HSE06 (relaxed in HSE06) run on H_i defect in amorphous In-Ga-Zn oxide, cation ratio In:Ga:Zn = 2:2:1, 168-atom supercell, sample 2 (remark: a learned potential made the glass; the activation energy is too high, to judge by measurements) finished: E_m (long-range, from the deepest site), q = +1 = 1.61 eV
B2GP-PLYP-D3(BJ)//ωB97X-D3(BJ) run on gas-phase DEA reaction CrS2 + e⁻ → CrS + S⁻ (remark: not checked against measurements; an electronic state is unsure) finished: 0 K thermochemical threshold energy = 0.71 eV
r²SCAN run on Al3Sc (Pm-3m), freestanding [100]-oriented nanowire, 0.8 nm in diameter,, periodic Al9Sc3 cell of 12 atoms, competing spin-polarized solution, site moments reaching 0.07 μ_B and adding up to 0.22 μ_B per cell (remark: not checked against measurements; another spin state competes) finished: specific ballistic conductance G_b/A along the wire axis at T = 300 K = 0.508 ×10¹⁵ S/m²
r2SCAN+rVV10//rev-vdW-DF2 run on reaction Ti(CH3CH(CH3)O)4* → Ti(CH3CH(CH3)O)3* + CH3CH(CH3)O* on Si-terminated C54-TiSi2(111) precovered with 17.6 Ti per nm², supercell area of 1.82 nm² (remark: the same calculation in rev-vdW-DF2 missed its lab check on clean surfaces' barriers; may include the slab's own magnetism; an adsorbed state may be short-lived; only an estimate, as no saddle converged) finished: activation energy from the adsorbed reactant = 0.17 eV
PBEsol on rescaled r2SCAN geometries run on CuAl2 (I4/mcm), unsupported (110) film with a thickness of 1.84 nm, made, 17-layer slab, Al-terminated on both sides, outermost Al–Al interlayer spacing 1.35 Å before relaxation, ordered N adlayer on the top surface at 4.9 atoms/nm² (remark: this method missed its lab check on elements' work functions) finished: work function Φ averaged over both faces = 4.48 eV
RPBE run on Al substituting for Ti at the coincidence interface of C54 TiSi2(001) with Si-terminated 3C-SiC(111), area per solute 0.59 nm², commensurate at 3:7 surface cells, twist angle of 10.7°, in-plane strains of 1.6% and 1% in SiC, lattice axes labelled a < b < c (remark: the same calculation in r2SCAN missed its lab check; an idealized interface, with no sites tried inside the SiC) finished: ΔW_sep per solute atom (Rice-Wang), solute on the TiSi2 fracture surface, negative for embrittlement = -0.78 eV
r2SCAN+rVV10 run on Al/InSe monolayer with one upper-face Se monovacancy (one Al atom, no substrate), where the adatom comes to rest after approaching the upper face (remark: this method missed its lab check) finished: height above the mid-plane of the sheet = 3.99 angstrom
r2SCAN with semicore states run on amorphous InGaZnO_x (In/Ga/Zn molar ratio 3/1/1), O atom (bonded to 1 In and 2 Ga at 1.80 to 2.12 Å), defect-free, melt-quenched sample 1 (remark: such values missed their lab check; a learned potential made the glass) finished: ¹⁷O quadrupolar coupling constant C_Q = 5.74 MHz